tetragonal uranium cobalt boride (UCo₂B₂) (space group I4/mmm), (114) slab / r2SCAN / work function 3.36 eV
cubic magnesium zinc selenide (MgZn₃Se₄) (space group P-43m) / r2SCAN / binding energy of a hydrogen-like acceptor 172.5 meV / orbital radius of a hydrogen-like acceptor 4.9 Å / binding energy of a hydrogen-like donor 28.2 meV / orbital radius of a hydrogen-like donor 29.1 Å / static permittivity that screens a point charge 8.8
rhombohedral manganese scandium tantalum oxide (Mn₂ScTaO₆) (space group R3) / r²SCAN+U / density 6.17 g/cm³ / energy above competing phases 8 meV/atom
Zn11BeTe2Se10 (space group P3m1) / r2SCAN / energy of formation -0.77 eV per atom